Si vacancy near the SiO₂/Si(111) interface, 0.9 Å into the Si from interface 1, at a site bonded to 1 O + 3 Si | hybrid DFT (HSE06) (remark: one site in one model; shallow levels aren't counted; probably a metastable form) | charge state of lowest formation energy at the Si conduction band minimum: -1 e